Computed values

VFeC (space group P3m1, trigonal) (P = 2 GPa) was studied in DFT-PBE, where its total magnetic moment per atom equals 0.36 μB/atom.
Within DFT-PBEsol, rock-salt HoAs (under biaxial strain of +3% in the (110) plane) (remark: not the ground state; doubtful: the cells may be in different spin or electronic states, so their differences needn't come from the stated change) is found to have a total magnetic moment per atom of 1.92 μB/atom.
BaCr2Ta2O9 (space group Cmc21, orthorhombic) was studied in PBE+U, where its total magnetic moment per atom equals 0.43 μB/atom.
B2 MnNi (space group Pm-3m, cubic) was studied in DFT-PBE, where its total magnetic moment per atom equals 2.19 μB/atom.
Within AM05, HfV3O8 (space group P-4m2) is found to have a total magnetic moment per atom of 0.25 μB/atom.
Within DFT-PBEsol, Cs2CoSe2 (space group Ibam, orthorhombic) (under biaxial strain of +1.6% in the (100) plane) (remark: not the ground state) is found to have a total magnetic moment per atom of 0.60 μB/atom.
Heusler MnCo2Si (space group Fm-3m) (on the lattice of MnCo2Ge) was studied in LAK, where its total magnetic moment per atom equals 1.25 μB/atom. In the lab, unstrained MnCo2Si (L2_1 Heusler, Fm-3m) shows a saturation moment per atom of 1.23 μB.
Within LAK, Ni4FeRu3 (space group R-3m) (at 5 GPa) is found to have a total magnetic moment per atom of 1.03 μB/atom.
A sheet of VPBr (+1% biaxial strain in its plane) was studied in DFT-r2SCAN (remark: doubtful), where its total magnetic moment per atom equals 0.20 μB/atom.
Within rev-vdW-DF2, Cr2SbTe2 (space group P63/mmc) is found to have a total magnetic moment per atom of 1.10 μB/atom.
Within DFT-PBE, La2TiBiO6 (space group R3, rhombohedral) is found to have a total magnetic moment per atom of 0.10 μB/atom.
Within DFT-PBEsol, a sheet of MnNi2Cl6 is found to have a total magnetic moment per atom of 1.00 μB/atom.
ordered MnCd0.5Zn0.5 (space group P4/mmm, tetragonal) was studied in LDA (VWN), where its total magnetic moment per atom equals 1.58 μB/atom.
Within DFT (LDA), YCrO3 (space group R-3c, rhombohedral) (under biaxial strain of -1.5% in the (0001) plane) is found to have a total magnetic moment per atom of 0.00 μB/atom.
Ba2TiRuO6 (space group P4/mmm) (-3% biaxial strain in the (001) plane) was studied in WC, where its total magnetic moment per atom equals 0.00 μB/atom.
Within revPBE, ZrNbTi2O8 (space group C222, orthorhombic) is found to have a total magnetic moment per atom of 0.04 μB/atom.